DFT results

Crystal & Symmetry & System & Functional & Theoretical electronic band gap [eV] & measured \\
\hline
orthorhombic GeSi$_4$Sn & Imm2 & (010) surface, H-capped slab of thickness 4.0 Å & PBEsol & 1.47 & - \\
trigonal Al$_2$InN$_4$Sc & P3m1 & (11-20) surface, slab thickness = 8.3 Å & B3LYP & 2.84 & - \\
trigonal Cd$_3$S$_2$Se & P3m1 & (11-20) surface, slab thickness = 4.3 Å & GLLB-SC & 3.63 & - \\
GeO2 & - & (101) film, about 7 Å thick & HSE06 & 4.11 & - \\
matlockite-type BrFSr & - & - & GLLB-SC & 8.69 & - \\
ilmenite magnesium titanate & - & (0001) surface, slab thickness = 18.5 Å & LDA & 3.53 & bulk MgTiO3 (geikielite, R-3): band gap = 3.7 eV \\
rhombohedral CdHgSSe & R3m & (11-20) surface, slab thickness = 8.6 Å & PBEsol+D3 & 1.00 & - \\
Ta3MoW2N6 & P3 & - & PBEsol & 0.00 & - \\